DFT results

We ran LAK on r2SCAN geometries on a Zn atom (bonded to 4 O at 1.97 to 2.05 Å) in amorphous InGaZnO$_4$ cooled from the melt at 3 K/ps (quenched, defect-free, sample ID 3) (remark: such values missed their lab check; a learned potential made the glass) and found that its quadrupole coupling C_Q of ⁶⁷Zn is -17.5 MHz.